Simulation summary

transition-state theory on rev-vdW-DF2//r²SCAN+rVV10 gives the reaction SiHCl3(g) → SiHCl2* + Cl* (dissociative adsorption) at the two atoms of one dimer (bare Ge and bare Ge) on H-precovered Si0.5Ge0.5(001)-(2×1), reaction site excepted, under −2.0% epitaxial strain to match Si (periodic surface cell, 2.36 nm²) (remark: r2SCAN+rVV10 missed its lab check on barriers; one random arrangement of the alloy) a log10 of the rate in s⁻¹ per unoccupied site for gas-phase reactant at 1 Torr crossing the barrier at 400 °C of -0.5, a log10 of the rate in s⁻¹ per unoccupied site for gas-phase reactant at 1 Torr crossing the barrier at 600 °C of -0.1, a log10 of the rate in s⁻¹ per unoccupied site for gas-phase reactant at 1 Torr crossing the barrier at 800 °C of 0.2, a log10 of the rate in s⁻¹ per unoccupied site for gas-phase reactant at 1 Torr crossing the barrier at 1000 °C of 0.4, a log10 k_ads→TS (k in s⁻¹) at 400 °C of 7.7 and a log10 k_ads→TS (k in s⁻¹) at 600 °C of 8.6.
transition-state theory on rev-vdW-DF2//r²SCAN+rVV10 gives the reaction AsH3(g) → AsH2* + H* (dissociative adsorption) at the two atoms of one dimer (bare Si and bare Si) on clean Si(001)-(2×1) under −3.0% biaxial strain (periodic surface cell, 2.22 nm²) (remark: r2SCAN+rVV10 missed its lab check on barriers) a log10 of the rate in s⁻¹ per unoccupied site for gas-phase reactant at 1 Torr crossing the barrier at 400 °C of 3.9, a log10 of the rate in s⁻¹ per unoccupied site for gas-phase reactant at 1 Torr crossing the barrier at 600 °C of 3.6, a log10 of the rate in s⁻¹ per unoccupied site for gas-phase reactant at 1 Torr crossing the barrier at 800 °C of 3.5, a log10 of the rate in s⁻¹ per unoccupied site for gas-phase reactant at 1 Torr crossing the barrier at 1000 °C of 3.4, a log10 k_ads→TS (k in s⁻¹) at 400 °C of 8.6 and a log10 k_ads→TS (k in s⁻¹) at 600 °C of 9.5.
transition-state theory on r²SCAN+rVV10 predicts that the etch step (*O)3Si(CH3) + HCl(g) → (*O)3SiCl + CH4(g) (HCl replacing CH3) on α-cristobalite SiO2(101) with 4.9 Si-CH3 per nm² (supercell cross-section 1.63 nm²) (remark: this method missed its lab check on barriers) has a log10 of the forward rate per vacant site (s⁻¹) from the gas at a reactant partial pressure of 1 Torr and 25 °C of -25.6, a log10 of the forward rate per vacant site (s⁻¹) from the gas at a reactant partial pressure of 1 Torr and 250 °C of -13.5, a log10 of the forward rate per vacant site (s⁻¹) from the gas at a reactant partial pressure of 1 Torr and 600 °C of -6.9, a log10 of the elementary-step rate constant in s⁻¹ from the adsorbed state at T = 25 °C of -21.0, a log10 of the elementary-step rate constant in s⁻¹ from the adsorbed state at T = 250 °C of -6.8 and a log10 of the elementary-step rate constant in s⁻¹ from the adsorbed state at T = 600 °C of 0.7.
transition-state theory on HSE06-D3(BJ)//r²SCAN+rVV10 gives the reaction Ge2H6(g) → GeH3* + GeH3* (dissociative adsorption; GeH3 goes to the Si atom and GeH3 to the P atom) at the two atoms of one dimer (bare Si and bare P) on otherwise hydrogen-terminated Si(001) 2x1 surface (periodic surface cell, 2.36 nm²) (remark: r2SCAN+rVV10 missed its lab check on barriers) a log10 of the rate in s⁻¹ per unoccupied site for gas-phase reactant at 1 Torr crossing the barrier at 400 °C of 1.3, a log10 of the rate in s⁻¹ per unoccupied site for gas-phase reactant at 1 Torr crossing the barrier at 600 °C of 1.5, a log10 of the rate in s⁻¹ per unoccupied site for gas-phase reactant at 1 Torr crossing the barrier at 800 °C of 1.7, a log10 of the rate in s⁻¹ per unoccupied site for gas-phase reactant at 1 Torr crossing the barrier at 1000 °C of 1.9, a log10 k_ads→TS (k in s⁻¹) at 400 °C of 7.7 and a log10 k_ads→TS (k in s⁻¹) at 600 °C of 8.8.
transition-state theory on RPBE//r²SCAN+rVV10 predicts that the ligand transfer F* + SiBr4 → Br* + SiFBr3, which hands Br to a top La atom (originally bonded to 9 F) on (0001) LaF3 (1.33 nm^2 surface supercell) (remark: r2SCAN+rVV10 missed its lab check on barriers) has a base-10 logarithm of the forward rate per unoccupied site in s⁻¹, from the gas at 1 Torr, 150 °C of -12.2, a base-10 logarithm of the forward rate per unoccupied site in s⁻¹, from the gas at 1 Torr, 250 °C of -9.8 and a base-10 logarithm of the forward rate per unoccupied site in s⁻¹, from the gas at 1 Torr, 350 °C of -8.1.
transition-state theory on r²SCAN+rVV10 predicts that the reaction (O)2GaMe* + H2O → (O)2Ga(OH)* + CH4 (co-reactant's ligand exchange; following O-H* + GaMe3 → O-GaMe2* + CH4 and then O-H* + O-GaMe2* → (O)2GaMe* + CH4; the grafted Ga is bonded to two O and two OH of the surface) on β-Ga2O3(010), hydroxylated, terminal OH 5.8 nm⁻², bridging OH 5.8 nm⁻² (periodic surface cell, 1.37 nm²) (remark: this method missed its lab check on barriers; a higher saddle may lie on the way; a lower path may exist; the barrier may be largely the molecule's release from another site) has a log10 of the rate in s⁻¹ per unoccupied site for gas-phase reactant at 1 Torr crossing the barrier at 300 °C of -1.0, a log10 of the rate in s⁻¹ per unoccupied site for gas-phase reactant at 1 Torr crossing the barrier at 400 °C of -0.6, a log10 k_ads→TS (k in s⁻¹) at 100 °C of -5.7, a log10 k_ads→TS (k in s⁻¹) at 200 °C of -1.8, a log10 k_ads→TS (k in s⁻¹) at 300 °C of 0.7 and a log10 k_ads→TS (k in s⁻¹) at 400 °C of 2.5.
transition-state theory on rev-vdW-DF2//r²SCAN+rVV10 gives the ligand transfer F* + SiHCl(CH3)2 → Cl* + SiHF(CH3)2, which hands Cl to a top Zr atom (originally bonded to 6 F) on (100)-oriented β-ZrF4 surface (1.54 nm^2 surface supercell) (remark: r2SCAN+rVV10 missed its lab check on barriers) a base-10 logarithm of the forward rate per unoccupied site in s⁻¹, from the gas at 1 Torr, 150 °C of -2.3, a base-10 logarithm of the forward rate per unoccupied site in s⁻¹, from the gas at 1 Torr, 250 °C of -1.9, a base-10 logarithm of the forward rate per unoccupied site in s⁻¹, from the gas at 1 Torr, 350 °C of -1.6, a log10 k_ads→TS (s⁻¹) at 150 °C, adsorbed state as reactant of 2.0, a log10 k_ads→TS (s⁻¹) at 250 °C, adsorbed state as reactant of 3.8 and a log10 k_ads→TS (s⁻¹) at 350 °C, adsorbed state as reactant of 5.1.
transition-state theory on rev-vdW-DF2//r²SCAN+rVV10 gives the etch step F2(g) → F (on 1 O) + F (on 1 Ti) (F2 breaking its F-F bond) on bare rutile TiO2(110) (1.15 nm² cell) (remark: not checked against measurements; a barrierless path may exist; sensitive to the slab's thickness) a base-10 logarithm of the forward rate per unoccupied site in s⁻¹, from the gas at 1 Torr, 250 °C of 4.6 and a base-10 logarithm of the forward rate per unoccupied site in s⁻¹, from the gas at 1 Torr, 600 °C of 4.1.
transition-state theory on HSE06-D3(BJ)//r²SCAN+rVV10 predicts that the reaction O-Zr(NEtMe)3* + H2O → O-Zr(NEtMe)2(OH)* + HNEtMe (co-reactant's ligand exchange; following O-H* + Zr(NEtMe)4 → O-Zr(NEtMe)3* + HNEtMe; the grafted Zr is bonded to two O of the surface) on hydroxylated monoclinic ZrO2(-111), with 4.5 bridging OH per nm² (1.33 nm² cell) (remark: r2SCAN+rVV10 missed its lab check on barriers; the barrier may be largely the molecule's release from another site) has a log10 of the rate in s⁻¹ per unoccupied site for gas-phase reactant at 1 Torr crossing the barrier at 200 °C of 2.3, a log10 of the rate in s⁻¹ per unoccupied site for gas-phase reactant at 1 Torr crossing the barrier at 300 °C of 2.2, a log10 of the rate in s⁻¹ per unoccupied site for gas-phase reactant at 1 Torr crossing the barrier at 400 °C of 2.1, a log10 k_ads→TS (k in s⁻¹) at 100 °C of -0.2, a log10 k_ads→TS (k in s⁻¹) at 200 °C of 2.6 and a log10 k_ads→TS (k in s⁻¹) at 300 °C of 4.3.
transition-state theory on r²SCAN+rVV10 gives the etch step (*Ge)2(*GeBr)GeBr + HBr(g) → (*Ge)(*GeBr)GeBr2 + *GeH (HBr breaking the Ge-Ge back bond) on Br/Ge(100)-(2×1) with Br-Ge-Ge-Br dimers (supercell cross-section 1.28 nm²) (remark: this method missed its lab check on barriers; a higher saddle may lie on the way; a lower path may exist) a log10 of the forward rate per vacant site (s⁻¹) from the gas at a reactant partial pressure of 1 Torr and 25 °C of -23.1, a log10 of the forward rate per vacant site (s⁻¹) from the gas at a reactant partial pressure of 1 Torr and 250 °C of -12.1, a log10 of the forward rate per vacant site (s⁻¹) from the gas at a reactant partial pressure of 1 Torr and 600 °C of -6.1, a log10 of the elementary-step rate constant in s⁻¹ from the adsorbed state at T = 25 °C of -17.4 and a log10 of the elementary-step rate constant in s⁻¹ from the adsorbed state at T = 250 °C of -5.1.
transition-state theory on rev-vdW-DF2//r²SCAN+rVV10 predicts that the etch step CH3Cl(g) → CH3 (on 1 N) + Cl (on 1 Si) (CH3Cl breaking its C-Cl bond) on clean β-Si3N4(0001) (1.50 nm^2 surface supercell) (remark: not checked against measurements; the surface is metastable, as it has a lower form) has a base-10 logarithm of the forward rate per unoccupied site in s⁻¹, from the gas at 1 Torr, 250 °C of 1.8, a base-10 logarithm of the forward rate per unoccupied site in s⁻¹, from the gas at 1 Torr, 600 °C of 1.7, a log10 k_ads→TS (s⁻¹) at 25 °C, adsorbed state as reactant of -2.6, a log10 k_ads→TS (s⁻¹) at 250 °C, adsorbed state as reactant of 3.7 and a log10 k_ads→TS (s⁻¹) at 600 °C, adsorbed state as reactant of 7.1.
transition-state theory on ωB97M-V//r²SCAN+rVV10 with a CCSD(T) cluster correction gives the reaction H2(g) + Cl* → H* + HCl(g) (exchange with a surface group; the two bonds swap partners) at a surface Si atom on otherwise H-covered 4H-SiC(11-20) (a neighbouring C bears H, 1.07 nm² cell) (remark: not checked against measurements) a log10 of the rate in s⁻¹ per unoccupied site for gas-phase reactant at 1 Torr crossing the barrier at 1100 °C of -5.0, a log10 of the rate in s⁻¹ per unoccupied site for gas-phase reactant at 1 Torr crossing the barrier at 1350 °C of -3.5 and a log10 of the rate in s⁻¹ per unoccupied site for gas-phase reactant at 1 Torr crossing the barrier at 1600 °C of -2.4.